formula	space group	case	theory	remark	surface energy [J/m²]
(010)-oriented ordered Sr0.5Ca0.5Zn2P2 surface	C2/m, #12	8.0 Å slab	r²SCAN	-	0.79
(010)-oriented PdAuSn8 surface	C222, #21	17.3 Å slab	revPBE	doubtful: it includes the strain energy of another functional's geometry	0.32
(100)-oriented VCoCu surface	I4mm, #107	7.5 Å slab	MACE-MPA-0 (machine-learned potential)	-	2.24
(110)-oriented cubic aluminum monophosphide surface	-	11.7 Å slab	WC	doubtful: it includes the strain energy of another functional's geometry	0.98
(0001)-oriented alpha-quartz germanium(IV) oxide surface	P3_121, #152	7.6 Å slab	GGA-PBEsol	-	0.86
(100)-oriented monoclinic cobalt monogermanide surface	C2/m, #12	11.4 Å slab	GGA-PBEsol	-	2.00
(0001)-oriented Pt2Sn3 surface	P6_3/mmc, #194	19.5 Å slab	PET-OMat-S (machine-learned potential)	-	0.68
TiCo2Mn	Fm-3m	(110) surface, 4.0 Å film	MACE-MPA-0 (machine-learned potential)	-	1.85
(010)-oriented ZrTiNbN3 surface	Imm2, #44	8.8 Å slab	GGA-PBE	doubtful: it includes the strain energy of another functional's geometry	1.18
(10-10)-oriented Ga3Sc2AlN6 surface	P31m, #157	9.9 Å slab	GGA-PBE	doubtful: it includes the strain energy of another functional's geometry	1.41
perovskite BaZrS3	Pnma	(001) surface, 6.9 Å film	GGA-PBEsol	-	0.54
(11-20)-oriented zinc metagermanate ilmenite surface	-	10.0 Å slab	MACE-MPA-0 (machine-learned potential)	-	1.01
(100)-oriented TiMo3CN surface	Imm2, #44	4.3 Å slab	PET-OMAD-S (machine-learned potential)	-	2.23
(100)-oriented ordered Cd0.5Hg0.5S surface	Pmn2_1, #31	8.5 Å slab	GGA-PBE	-	0.21
(110)-oriented W6C5 surface	C2/m, #12	8.7 Å slab	r2SCAN+rVV10	doubtful: it includes the strain energy of another functional's geometry	2.59
CrS2	I-42d	(110) surface, 7.2 Å film	PET-OMat-S (machine-learned potential)	-	0.00